Calculated properties

1. Sn₂GeSi₃N₈ (space group R3m, no. 160), neutral v_Sn (4-fold site), relative to the pure elements, supercell of 28 atoms: GAM (remark: doubtful: it includes the strain energy of another functional's geometry) E_f 5.61 eV
2. AuCu5Sn5Bi (space group P1), neutral Cu vacancy (site 3 of 5), 24-atom cell, from the pure elements: DFT-HSE06 (remark: doubtful: it includes the strain energy of another functional's geometry) E_f 0.31 eV